DFT results

| Formula | Space group | Case | Functional | Remark | Result |
|---|---|---|---|---|---|
| LiBi | P4/mmm, tetragonal | r²SCAN geometry | r2SCAN + Boltzmann transport with a constant mean free path | this method missed its lab check; a component's sign depends on the scattering that is assumed; so anisotropic that a polycrystal's value can lie far from the mean | ordinary weak-field Hall coefficient at 295 K (negative if electron-like) (field along a) 1.47 ×10⁻¹⁰ m³/C; ordinary weak-field Hall coefficient at 295 K (negative if electron-like) (field along c) -0.348 ×10⁻¹⁰ m³/C; ordinary weak-field Hall coefficient at 295 K (negative if electron-like) (averaged over directions) 0.863 ×10⁻¹⁰ m³/C |
| Zr5Sb3S | P63/mcm | r2SCAN structure | r2SCAN + Boltzmann transport with a constant relaxation time | this method missed its lab check on Hall coefficients for a constant mean free path; a component's sign depends on the scattering that is assumed; so anisotropic that a polycrystal's value can lie far from the mean | ordinary weak-field Hall coefficient at 295 K (negative if electron-like) (field along a) -0.927 ×10⁻¹⁰ m³/C; ordinary weak-field Hall coefficient at 295 K (negative if electron-like) (field along c) 6.14 ×10⁻¹⁰ m³/C; ordinary weak-field Hall coefficient at 295 K (negative if electron-like) (averaged over directions) 1.43 ×10⁻¹⁰ m³/C |
| cubic Laves phase Au2Pb | - | r²SCAN geometry | r2SCAN + SOC + Boltzmann transport with a constant mean free path | the same calculation in r2SCAN missed its lab check | ordinary weak-field Hall coefficient at 295 K (negative if electron-like) -28.0 ×10⁻¹⁰ m³/C |
| Sc5Re2C7 | Cmmm, orthorhombic | r²SCAN geometry, c < a < b setting | HSE06 + Boltzmann transport with a constant mean free path | the same calculation in r2SCAN missed its lab check; a component's sign depends on the scattering that is assumed; so anisotropic that a polycrystal's value can lie far from the mean | ordinary weak-field Hall coefficient at 295 K (negative if electron-like) (field along a) 6.53 ×10⁻¹⁰ m³/C; ordinary weak-field Hall coefficient at 295 K (negative if electron-like) (field along b) -2.59 ×10⁻¹⁰ m³/C; ordinary weak-field Hall coefficient at 295 K (negative if electron-like) (field along c) 13.8 ×10⁻¹⁰ m³/C; ordinary weak-field Hall coefficient at 295 K (negative if electron-like) (averaged over directions) 5.91 ×10⁻¹⁰ m³/C |
| Mo2CoB2 | Immm, orthorhombic | r²SCAN geometry, a < b < c setting | r2SCAN + Boltzmann transport with a constant mean free path | this method missed its lab check | ordinary weak-field Hall coefficient at 295 K (negative if electron-like) (field along a) 0.517 ×10⁻¹⁰ m³/C; ordinary weak-field Hall coefficient at 295 K (negative if electron-like) (field along b) -0.426 ×10⁻¹⁰ m³/C; ordinary weak-field Hall coefficient at 295 K (negative if electron-like) (field along c) 1.92 ×10⁻¹⁰ m³/C; ordinary weak-field Hall coefficient at 295 K (negative if electron-like) (averaged over directions) 0.669 ×10⁻¹⁰ m³/C |
| La4RuCd | F-43m, cubic | r²SCAN geometry | LAK + Boltzmann transport with a constant mean free path | the same calculation in r2SCAN missed its lab check | ordinary weak-field Hall coefficient at 295 K (negative if electron-like) 0.949 ×10⁻¹⁰ m³/C |
| ZrMoSi | Pnma, orthorhombic | r²SCAN geometry, b < a < c setting | LAK + Boltzmann transport with a constant mean free path | the same calculation in r2SCAN missed its lab check; a component's sign depends on the scattering that is assumed | ordinary weak-field Hall coefficient at 295 K (negative if electron-like) (field along a) 1.98 ×10⁻¹⁰ m³/C; ordinary weak-field Hall coefficient at 295 K (negative if electron-like) (field along b) -3.56 ×10⁻¹⁰ m³/C; ordinary weak-field Hall coefficient at 295 K (negative if electron-like) (field along c) 1.93 ×10⁻¹⁰ m³/C; ordinary weak-field Hall coefficient at 295 K (negative if electron-like) (averaged over directions) 0.119 ×10⁻¹⁰ m³/C |
| HfSb2 | Pnnm, orthorhombic | r²SCAN geometry, c < a < b setting | r2SCAN + Boltzmann transport with a constant mean free path | this method missed its lab check; the mean Hall coefficient's sign depends on the scattering that is assumed; the bands' parts of the mean Hall coefficient nearly cancel, so unequal scattering could change even its sign; so anisotropic that a polycrystal's value can lie far from the mean | ordinary weak-field Hall coefficient at 295 K (negative if electron-like) (field along a) 41.4 ×10⁻¹⁰ m³/C; ordinary weak-field Hall coefficient at 295 K (negative if electron-like) (field along b) 33.8 ×10⁻¹⁰ m³/C; ordinary weak-field Hall coefficient at 295 K (negative if electron-like) (field along c) -6.14 ×10⁻¹⁰ m³/C; ordinary weak-field Hall coefficient at 295 K (negative if electron-like) (averaged over directions) 23.0 ×10⁻¹⁰ m³/C |
| CaPdSn | Pnma, orthorhombic | r²SCAN geometry, b < a < c setting | LAK + Boltzmann transport with a constant relaxation time | the same calculation in r2SCAN missed its lab check on Hall coefficients for a constant mean free path | ordinary weak-field Hall coefficient at 295 K (negative if electron-like) (field along a) 2.63 ×10⁻¹⁰ m³/C; ordinary weak-field Hall coefficient at 295 K (negative if electron-like) (field along b) -2.13 ×10⁻¹⁰ m³/C; ordinary weak-field Hall coefficient at 295 K (negative if electron-like) (field along c) -1.44 ×10⁻¹⁰ m³/C; ordinary weak-field Hall coefficient at 295 K (negative if electron-like) (averaged over directions) -0.313 ×10⁻¹⁰ m³/C |
| MAX-phase Ti2GaC | - | r²SCAN geometry | r2SCAN + Boltzmann transport with a constant relaxation time | this method missed its lab check on Hall coefficients for a constant mean free path; the mean Hall coefficient's sign depends on the scattering that is assumed; so anisotropic that a polycrystal's value can lie far from the mean | ordinary weak-field Hall coefficient at 295 K (negative if electron-like) (field along a) -3.49 ×10⁻¹⁰ m³/C; ordinary weak-field Hall coefficient at 295 K (negative if electron-like) (field along c) 0.826 ×10⁻¹⁰ m³/C; ordinary weak-field Hall coefficient at 295 K (negative if electron-like) (averaged over directions) -2.05 ×10⁻¹⁰ m³/C |
| Zr5CdPb3 | P63/mcm, hexagonal | r²SCAN geometry | LAK + Boltzmann transport with a constant mean free path | the same calculation in r2SCAN missed its lab check; so anisotropic that a polycrystal's value can lie far from the mean | ordinary weak-field Hall coefficient at 295 K (negative if electron-like) (field along a) -5.34 ×10⁻¹⁰ m³/C; ordinary weak-field Hall coefficient at 295 K (negative if electron-like) (field along c) 15.1 ×10⁻¹⁰ m³/C; ordinary weak-field Hall coefficient at 295 K (negative if electron-like) (averaged over directions) 1.49 ×10⁻¹⁰ m³/C |
| ScOsGe | P-62m, hexagonal | r²SCAN geometry | HSE06 + Boltzmann transport with a constant relaxation time | the same calculation in r2SCAN missed its lab check on Hall coefficients for a constant mean free path; a component's sign depends on the scattering that is assumed; may not be converged; so anisotropic that a polycrystal's value can lie far from the mean; numerically unsure, as it hardly conducts in one direction | ordinary weak-field Hall coefficient at 295 K (negative if electron-like) (field along a) 8.59 ×10⁻¹⁰ m³/C; ordinary weak-field Hall coefficient at 295 K (negative if electron-like) (field along c) 77.5 ×10⁻¹⁰ m³/C; ordinary weak-field Hall coefficient at 295 K (negative if electron-like) (averaged over directions) 31.6 ×10⁻¹⁰ m³/C |